{"formula": "LiGa(SO4)2", "sg": "C2/m", "xc": "r²SCAN", "avg. Bader vol. (Li) [Å3]": 3.4, "avg. Bader vol. (Ga) [Å3]": 6.8, "avg. Bader vol. (S) [Å3]": 3.5, "avg. Bader vol. (O) [Å3]": 14.3}
{"formula": "CoP", "sg": "Pnma", "xc": "r²SCAN", "avg. Bader vol. (Co) [Å3]": 9.4, "avg. Bader vol. (P) [Å3]": 13.2}
{"formula": "KCoB₄O₆F₃", "sg": "P2₁/c, no. 14", "xc": "r2SCAN+U", "avg. Bader vol. (K) [Å3]": 19.7, "avg. Bader vol. (Co) [Å3]": 8.9, "avg. Bader vol. (B) [Å3]": 1.2, "avg. Bader vol. (O) [Å3]": 12.3, "avg. Bader vol. (F) [Å3]": 14.4}
{"formula": "Ni₂Se₃", "sg": "P-31c, no. 163", "xc": "r²SCAN", "avg. Bader vol. (Ni) [Å3]": 10.6, "avg. Bader vol. (Se) [Å3]": 22.3}
{"formula": "Cs₃InSb₂", "sg": "Ibam, no. 72", "xc": "r2SCAN+rVV10", "avg. Bader vol. (Cs) [Å3]": 43.0, "avg. Bader vol. (In) [Å3]": 25.7, "avg. Bader vol. (Sb) [Å3]": 56.3}
{"formula": "AcPtI", "sg": "P-3m1", "xc": "r2SCAN+rVV10", "avg. Bader vol. (Pt) [Å3]": 26.9, "avg. Bader vol. (Ac) [Å3]": 25.5, "avg. Bader vol. (I) [Å3]": 51.6}
{"formula": "MgCu₂In₂", "sg": "P-3m1, no. 164", "xc": "r²SCAN", "avg. Bader vol. (Mg) [Å3]": 6.5, "avg. Bader vol. (Cu) [Å3]": 18.8, "avg. Bader vol. (In) [Å3]": 23.6}
{"formula": "Sr₂Rh₃CuBi₄", "sg": "P-4m2, no. 115", "xc": "r2SCAN+rVV10", "avg. Bader vol. (Sr) [Å3]": 19.9, "avg. Bader vol. (Rh) [Å3]": 23.7, "avg. Bader vol. (Cu) [Å3]": 17.6, "avg. Bader vol. (Bi) [Å3]": 27.7}
{"formula": "C8H12I2N4Se2", "sg": "P-1", "xc": "r2SCAN+rVV10", "avg. Bader vol. (C) [Å3]": 10.0, "avg. Bader vol. (H) [Å3]": 5.8, "avg. Bader vol. (N) [Å3]": 12.8, "avg. Bader vol. (Se) [Å3]": 29.7, "avg. Bader vol. (I) [Å3]": 52.6}
{"formula": "Ca₄RhAg", "sg": "P4/mmm, no. 123", "xc": "r²SCAN", "avg. Bader vol. (Ca) [Å3]": 18.0, "avg. Bader vol. (Rh) [Å3]": 52.6, "avg. Bader vol. (Ag) [Å3]": 53.6}
{"formula": "YHf2N3", "sg": "P-3m1", "xc": "r²SCAN", "avg. Bader vol. (Y) [Å3]": 12.9, "avg. Bader vol. (Hf) [Å3]": 11.2, "avg. Bader vol. (N) [Å3]": 13.1}
{"formula": "HfSnTe₃", "sg": "Pnma, no. 62", "xc": "r2SCAN+rVV10", "avg. Bader vol. (Hf) [Å3]": 15.0, "avg. Bader vol. (Sn) [Å3]": 29.5, "avg. Bader vol. (Te) [Å3]": 39.8}
{"formula": "Sr₂Rh₂Zn", "sg": "Immm, no. 71", "xc": "r²SCAN", "avg. Bader vol. (Sr) [Å3]": 19.3, "avg. Bader vol. (Rh) [Å3]": 27.0, "avg. Bader vol. (Zn) [Å3]": 19.4}
{"formula": "Fr2PuO5", "sg": "P4/mmm", "xc": "r2SCAN+U", "avg. Bader vol. (Fr) [Å3]": 40.1, "avg. Bader vol. (Pu) [Å3]": 12.6, "avg. Bader vol. (O) [Å3]": 16.7}
{"formula": "InGaBr₄", "sg": "P2/c, no. 13", "xc": "r2SCAN+rVV10", "avg. Bader vol. (In) [Å3]": 32.2, "avg. Bader vol. (Ga) [Å3]": 12.5, "avg. Bader vol. (Br) [Å3]": 38.3}
{"formula": "RbGeSbBr₆", "sg": "P312, no. 149", "xc": "r2SCAN+rVV10", "avg. Bader vol. (Rb) [Å3]": 29.6, "avg. Bader vol. (Ge) [Å3]": 17.7, "avg. Bader vol. (Sb) [Å3]": 20.6, "avg. Bader vol. (Br) [Å3]": 41.6}
{"formula": "Rb₃SeF₇", "sg": "P4/mbm, no. 127", "xc": "r²SCAN", "avg. Bader vol. (Rb) [Å3]": 26.0, "avg. Bader vol. (Se) [Å3]": 9.4, "avg. Bader vol. (F) [Å3]": 16.1}
{"formula": "Co₂Ni₉Ga", "sg": "P4/mmm, no. 123", "xc": "r²SCAN", "avg. Bader vol. (Co) [Å3]": 10.3, "avg. Bader vol. (Ni) [Å3]": 10.9, "avg. Bader vol. (Ga) [Å3]": 10.9}
{"formula": "Nb₁₂PtAu₃", "sg": "Pmmm, no. 47", "xc": "r²SCAN", "avg. Bader vol. (Nb) [Å3]": 15.9, "avg. Bader vol. (Pt) [Å3]": 23.2, "avg. Bader vol. (Au) [Å3]": 22.7}
{"formula": "Sc4GaS2", "sg": "Cmcm", "xc": "r²SCAN", "avg. Bader vol. (Sc) [Å3]": 13.2, "avg. Bader vol. (Ga) [Å3]": 34.4, "avg. Bader vol. (S) [Å3]": 24.9}
{"formula": "FeNiPt2", "sg": "P4/mmm", "xc": "r²SCAN", "avg. Bader vol. (Fe) [Å3]": 9.9, "avg. Bader vol. (Ni) [Å3]": 10.2, "avg. Bader vol. (Pt) [Å3]": 17.0}
{"formula": "LaCuSnSe2S", "sg": "Cmcm", "xc": "r²SCAN", "avg. Bader vol. (La) [Å3]": 21.1, "avg. Bader vol. (Cu) [Å3]": 14.3, "avg. Bader vol. (Sn) [Å3]": 24.3, "avg. Bader vol. (Se) [Å3]": 30.8, "avg. Bader vol. (S) [Å3]": 26.6}
{"formula": "CsZnSbSe₃", "sg": "P2₁/m, no. 11", "xc": "r2SCAN+rVV10", "avg. Bader vol. (Cs) [Å3]": 37.5, "avg. Bader vol. (Zn) [Å3]": 14.3, "avg. Bader vol. (Sb) [Å3]": 22.5, "avg. Bader vol. (Se) [Å3]": 35.6}
{"formula": "Ca₂Fe₅B₄", "sg": "Fmmm, no. 69", "xc": "r²SCAN", "avg. Bader vol. (Ca) [Å3]": 12.3, "avg. Bader vol. (Fe) [Å3]": 12.6, "avg. Bader vol. (B) [Å3]": 11.2}
{"formula": "Rb₃InSi₅O₁₂(OH)₂", "sg": "Cc, no. 9", "xc": "r²SCAN", "avg. Bader vol. (Rb) [Å3]": 26.7, "avg. Bader vol. (In) [Å3]": 11.4, "avg. Bader vol. (H) [Å3]": 1.9, "avg. Bader vol. (Si) [Å3]": 2.8, "avg. Bader vol. (O) [Å3]": 17.3}
{"formula": "BaMg2In2", "sg": "I4/mmm", "xc": "r²SCAN", "avg. Bader vol. (Ba) [Å3]": 30.7, "avg. Bader vol. (Mg) [Å3]": 10.7, "avg. Bader vol. (In) [Å3]": 48.7}
{"formula": "Sc₅Sb₄Se", "sg": "Immm, no. 71", "xc": "r²SCAN", "avg. Bader vol. (Sc) [Å3]": 12.1, "avg. Bader vol. (Sb) [Å3]": 37.9, "avg. Bader vol. (Se) [Å3]": 32.1}
{"formula": "MnNb₃(PO₄)₆", "sg": "P1, no. 1", "xc": "r2SCAN+U", "avg. Bader vol. (Mn) [Å3]": 7.5, "avg. Bader vol. (Nb) [Å3]": 8.8, "avg. Bader vol. (P) [Å3]": 2.8, "avg. Bader vol. (O) [Å3]": 16.3}
{"formula": "Rh₂VSi", "sg": "Cmcm, no. 63", "xc": "r²SCAN", "avg. Bader vol. (Rh) [Å3]": 16.5, "avg. Bader vol. (V) [Å3]": 9.7, "avg. Bader vol. (Si) [Å3]": 10.8}
{"formula": "Er2Mg2Ru", "sg": "I4/mmm", "xc": "r²SCAN", "avg. Bader vol. (Er) [Å3]": 18.9, "avg. Bader vol. (Mg) [Å3]": 24.9, "avg. Bader vol. (Ru) [Å3]": 27.8}
{"formula": "Cs₃AgMg₂Br₈", "sg": "P-3m1, no. 164", "xc": "r2SCAN+rVV10", "avg. Bader vol. (Cs) [Å3]": 40.4, "avg. Bader vol. (Ag) [Å3]": 19.8, "avg. Bader vol. (Mg) [Å3]": 6.4, "avg. Bader vol. (Br) [Å3]": 43.7}
{"formula": "double perovskite BaPrMn₂O₆", "xc": "r2SCAN+U", "avg. Bader vol. (Ba) [Å3]": 20.2, "avg. Bader vol. (Pr) [Å3]": 16.1, "avg. Bader vol. (Mn) [Å3]": 7.0, "avg. Bader vol. (O) [Å3]": 11.4}